{"compound": "Cs₂AgAuO₂", "space_group": "C2/m", "system": "m/n superlattice, m = 1, n = 1", "method": "GGA-PBEsol", "ΔEf [eV/atom]": -0.8}
{"compound": "antiperovskite Sr3SnO", "space_group": "Pm-3m", "method": "GGA-PBEsol", "ΔEf [eV/atom]": -1.6}
{"compound": "PdPtNi₂Ge₄", "space_group": "Pm", "system": "m/n superlattice, m = 1, n = 1", "method": "r²SCAN", "remark": "doubtful: it includes the strain energy of another functional's geometry", "ΔEf [eV/atom]": -0.4}
{"compound": "KLiTe", "space_group": "P4/nmm", "method": "SCAN", "remark": "doubtful: it includes the strain energy of another functional's geometry", "ΔEf [eV/atom]": -1.2}